Formula; Case; Functional; Remark; Result
Cl-Si(100)(2×1) with one Si-Cl bond on each dimer atom; one impact of a neutral 15 eV Ar atom, incident along the normal, aimed at a point 0.1 Å from the middle of the widest gap between the top atoms, on a line that passes 1.90 Å from Si 1.2 Å below the top and 0.15 Å from Si 2.5 Å below the top, slab at 0 K, depths below the host's highest atom, negative above it; r2SCAN molecular dynamics; "the total energy wasn't well conserved; one trajectory, not a mean"; "total kinetic energy of the slab atoms after 1.3 fs 0.00 eV; total kinetic energy of the slab atoms after 8.9 fs 0.00 eV; total kinetic energy of the slab atoms after 16.6 fs 0.00 eV; total kinetic energy of the slab atoms after 24.4 fs 0.03 eV; total kinetic energy of the slab atoms after 32.3 fs 0.15 eV; total kinetic energy of the slab atoms after 40.4 fs 0.36 eV"
two-dimensional MoS2 monolayer; one impact of a neutral 25 eV H atom, incident along the normal, aimed at a point 0.1 Å from the highest Mo atom, on a line that passes 1.77 Å from S at the top and 1.80 Å from S at the top, slab at 0 K, depths below the host's highest atom, negative above it; r2SCAN molecular dynamics; one trajectory, not a mean; total kinetic energy of the slab atoms after 53.7 fs 0.49 eV
Pt(111) without adsorbates; one impact of a neutral 14.3 eV Xe atom, θ_i = 45° from the normal, impact parameters b_1 = 1.30 Å and b_2 = 0.93 Å (both top-layer Pt), T_s = 0 K, depth = 0 at the topmost host atom, negative above; r2SCAN molecular dynamics; one trajectory, not a mean; "total kinetic energy of the slab atoms after 89.9 fs 1.20 eV; total kinetic energy of the slab atoms after 131.4 fs 3.02 eV; total kinetic energy of the slab atoms after 171.6 fs 2.96 eV; total kinetic energy of the slab atoms after 229.9 fs 1.92 eV; total kinetic energy of the slab atoms after 268.9 fs 2.01 eV; total kinetic energy of the slab atoms after 309.7 fs 2.36 eV"
m-HfO2(-111) fluorinated to 18.3 F atoms/nm²; one impact of a neutral 25 eV Ar atom, incident along the normal, aimed at a point 0.1 Å from the highest atom, which is F, on a line that passes 0.08 Å from F 1.8 Å above the top and 0.69 Å from Hf at the top, slab at 0 K, depths below the host's highest atom, negative above it; r2SCAN molecular dynamics; "the total energy wasn't well conserved; one trajectory, not a mean"; "total kinetic energy of the slab atoms after 97.9 fs 9.12 eV; total kinetic energy of the slab atoms after 138.3 fs 9.66 eV; total kinetic energy of the slab atoms after 390.3 fs 6.94 eV"
W(100) without adsorbates; one impact of a neutral 15 eV He atom, normally incident, aimed 0.53 Å from a top-layer W atom and 1.73 Å from one 1.5 Å deep, substrate temperature 0 K, depths relative to the highest substrate atom, negative above it; r2SCAN molecular dynamics; one trajectory, not a mean; "total kinetic energy of the slab atoms after 14.3 fs 0.78 eV; total kinetic energy of the slab atoms after 16.9 fs 0.79 eV; total kinetic energy of the slab atoms after 22 fs 0.76 eV; total kinetic energy of the slab atoms after 24.5 fs 0.74 eV; total kinetic energy of the slab atoms after 27 fs 0.70 eV; total kinetic energy of the slab atoms after 32 fs 0.62 eV"
graphite(0001) slab; one impact of a neutral 5 eV Ar atom, θ_i = 45° from the normal, impact parameters b_1 = 1.26 Å and b_2 = 0.43 Å (both top-layer C), T_s = 0 K, depth = 0 at the topmost host atom, negative above; r2SCAN molecular dynamics; "the total energy wasn't well conserved; one trajectory, not a mean"; "total kinetic energy of the slab atoms after 1.3 fs 0.00 eV; total kinetic energy of the slab atoms after 15.6 fs 0.01 eV; total kinetic energy of the slab atoms after 28.6 fs 0.05 eV; total kinetic energy of the slab atoms after 44.2 fs 0.50 eV; total kinetic energy of the slab atoms after 62.4 fs 0.94 eV; total kinetic energy of the slab atoms after 80.6 fs 1.00 eV"
Si0.5Ge0.5(100)-2×1 passivated with one chlorine atom per dimer atom; one impact of a neutral 25 eV Ar atom, perpendicular impact on a slab at 0 K, lateral offsets of 1.58 Å from Cl lying 1.9 Å above the uppermost host atom and 1.82 Å from Si lying 2.5 Å below it, depth positive below that atom; r2SCAN molecular dynamics; "the total energy wasn't well conserved; one trajectory, not a mean"; "total kinetic energy of the slab atoms after 394.2 fs 8.19 eV; total kinetic energy of the slab atoms after 562.2 fs 7.24 eV"
Mo(110), with half a layer of O in threefold hollows (2×1); one impact of a neutral 25 eV Ar atom, perpendicular impact on a slab at 0 K, lateral offsets of 0.72 Å from O lying 1.1 Å above the uppermost host atom and 0.97 Å from Mo lying 0.1 Å below it, depth positive below that atom; r2SCAN molecular dynamics; one trajectory, not a mean; "total kinetic energy of the slab atoms after 1.2 fs 0.00 eV; total kinetic energy of the slab atoms after 7.1 fs 0.00 eV; total kinetic energy of the slab atoms after 13.1 fs 0.06 eV; total kinetic energy of the slab atoms after 19.5 fs 1.76 eV; total kinetic energy of the slab atoms after 29.1 fs 5.19 eV; total kinetic energy of the slab atoms after 36.9 fs 9.19 eV"
bare Cu(111); one impact of a neutral 25 eV F atom, incident along the normal, aimed at a point 0.1 Å from the highest Cu atom, on a line that passes 0.10 Å from Cu at the top and 1.36 Å from Cu 2.1 Å below the top, slab at 0 K, depths below the host's highest atom, negative above it; r2SCAN molecular dynamics; "the pseudopotentials make the closest collision's repulsion too low; one trajectory, not a mean"; "total kinetic energy of the slab atoms after 0.5 fs 0.00 eV; total kinetic energy of the slab atoms after 4.3 fs 0.00 eV; total kinetic energy of the slab atoms after 8 fs 0.00 eV; total kinetic energy of the slab atoms after 12.5 fs 5.87 eV; total kinetic energy of the slab atoms after 15 fs 15.98 eV; total kinetic energy of the slab atoms after 21.7 fs 16.48 eV"
rearranged form of amorphous SiO2 with F; one impact of a neutral 25 eV Ar atom, incident along the normal, on a line that passes 0.81 Å from F at the top and 1.47 Å from Si 1.3 Å below the top, slab at 0 K, depths below the host's highest atom, negative above it; r2SCAN molecular dynamics; "the total energy wasn't well conserved; one trajectory, not a mean; a learned potential made the glass"; total kinetic energy of the slab atoms after 564.2 fs 3.96 eV